crystal, symmetry, system, method, remark, defect formation energy [eV]
Mo-Al compound MoAl12, Im-3, "B_i^0 defect, Mo-rich limit, 26-atom supercell", DFT (PBE), doubtful, 0.91
copper indium gallium sulfide Cu2InGaS4, I-4, "In_Cu^0 defect (site 1 of 2), 32-atom supercell, referenced to the pure elements", MACE-MPA-0 (machine-learned potential), -, 1.26
B1 Ga1 Sb2, P-4m2, "B_i^0 defect, 32-atom supercell, referenced to the pure elements", BLYP, doubtful: it includes the strain energy of another functional's geometry, 2.39
Pt4 S4 Se3 Te1, P1, "Pt_S^0 defect (site 2 of 4), 24-atom supercell, referenced to the pure elements", rev-vdW-DF2, -, 0.98
C5 Si4 Sn1, P3m1, "Li_i^0 defect, 30-atom supercell, referenced to the pure elements", DFT (PBEsol), doubtful: it includes the strain energy of another functional's geometry, 1.57
Ti-Ta-Co compound TiTaCo6, P4/mmm, "Ta_Ti^0 defect, 32-atom supercell, referenced to the pure elements", DFT-LDA, -, 0.11
Be-Ir-Ga-Al compound Be2Ir4GaAl, R-3m, "Vac_Be^0 defect, 32-atom supercell, referenced to the pure elements", DFT (PBEsol), -, 2.91
Mo1 S1 Se3 W1, P3m1, "Vac_Mo^0 defect, 24-atom supercell, referenced to the pure elements", rev-vdW-DF2, -, 4.84
cadmium mercury sulfide Cd5HgS6, P3m1, "Vac_S^0 defect (site 2 of 6), 36-atom supercell, referenced to the pure elements", DFT (PBEsol), -, 2.76
Cs2ClI, R-3m, "neutral Cl interstitial, 28-atom cell, from the pure elements", MACE-MPA-0 (machine-learned potential), -, -1.19
hafnium zirconium oxide Hf3ZrO8, P-4m2, "Vac_O^0 defect (site 2 of 4), 48-atom supercell, referenced to the pure elements", MACE-MPA-0 (machine-learned potential), -, 4.39
Ba2YInTe5, P21, "neutral Ba vacancy (site 2 of 2), 36-atom cell, from the pure elements", r2SCAN meta-GGA, -, 6.34
RhPt, R-3m, "neutral Pt-on-Rh antisite, 32-atom cell, Pt-rich", rSCAN, doubtful: it includes the strain energy of another functional's geometry, 0.04
tantalum nitride Ta4N5, I4/m, "N_i^0 defect, Ta-rich limit, 36-atom supercell", DFT (PBEsol), -, 4.42
Ru-Co-Al compound RuCoAl2, P4/mmm, "Al_Ru^0 defect, 32-atom supercell, referenced to the pure elements", SevenNet-l3i5 (machine-learned potential), -, 0.69
Ca1 F2 Hf1 O2, R3m, "Vac_Ca^0 defect, 24-atom supercell, referenced to the pure elements", PET-OMat-S+D3(BJ) (machine-learned potential), -, 10.02